rev-vdW-DF2 gives Pt_Te in free-standing monolayer 2H-MoTe2 a most stable charge with Fermi level in mid gap of 0.00 e. rev-vdW-DF2 gives free-standing h-BN monolayer with an C adatom a most stable charge with Fermi level in mid gap of 0.00 e. r2SCAN+rVV10 predicts that Nb on W's site beside N on Se's site in free-standing monolayer 2H-WSe2 has a most stable charge with Fermi level in mid gap of -1 e. r2SCAN+rVV10 predicts that In on Mo's site in free-standing monolayer 2H-MoS2 has a most stable charge with Fermi level in mid gap of 0.00 e. dielectric-dependent range-separated hybrid r2SCAN predicts that W on S's site in free-standing monolayer WS2 (2H) under 4% biaxial tension has a most stable charge with Fermi level in mid gap of 0.00 e, a highest stable charge of 1 e and a lowest stable charge of -1 e. dielectric-dependent range-separated hybrid r2SCAN gives Te substitutional at the S site of freestanding single-layer GaS a most stable charge with Fermi level in mid gap of 0.00 e and an only stable charge of 0.00 e. dielectric-dependent range-separated hybrid r2SCAN predicts that O on Se's site beside a vacancy of Se across the layer in free-standing monolayer 2H-MoSe2 has a most stable charge with Fermi level in mid gap of 0.00 e, a highest stable charge of 1 e and a lowest stable charge of -1 e. HSE predicts that a freestanding GaSe monolayer with one Se atom replaced by O2 has a most stable charge with Fermi level in mid gap of 0.00 e and an only stable charge of 0.00 e. rev-vdW-DF2 gives a vacancy of Zr in free-standing monolayer 1T-ZrSe2 a most stable charge with Fermi level in mid gap of 0.00 e. dielectric-dependent range-separated hybrid r2SCAN predicts that single Sb adatom on a freestanding 1T-SnS2 monolayer (remark: a further charge may be stable) has a most stable charge with Fermi level in mid gap of 1 e, a highest stable charge of 2 e and a lowest stable charge of -1 e. dielectric-dependent range-separated hybrid r2SCAN gives single Ni adatom on a freestanding 1T-PtSe2 monolayer a most stable charge with Fermi level in mid gap of 0.00 e, a highest stable charge of 1 e and a lowest stable charge of -1 e. dielectric-dependent range-separated hybrid r2SCAN predicts that a vacancy of Te beside a vacancy of Te in the same plane in free-standing monolayer 2H-WTe2 has a most stable charge with Fermi level in mid gap of 0.00 e, a highest stable charge of 1 e and a lowest stable charge of -2 e. dielectric-dependent range-separated hybrid r2SCAN gives a vacancy of Ge in free-standing monolayer GeSe (puckered) (remark: a charge is only barely stable) a most stable charge with Fermi level in mid gap of 0.00 e, a highest stable charge of 2 e and a lowest stable charge of -2 e. r2SCAN+rVV10 predicts that Pt adatom on a freestanding InSe monolayer has a most stable charge with Fermi level in mid gap of 0.00 e. r2SCAN+rVV10 gives Zn-for-Sn substitution in suspended single-layer SnSe with puckered (phosphorene-like) structure a most stable charge with Fermi level in mid gap of 0.00 e. rev-vdW-DF2 predicts that substitutional P on the S site of freestanding single-layer Janus WSSe (2H phase) has a most stable charge with Fermi level in mid gap of -1 e. rev-vdW-DF2 gives a vacancy of Sb in free-standing monolayer antimonene (buckled honeycomb) a most stable charge with Fermi level in mid gap of 0.00 e.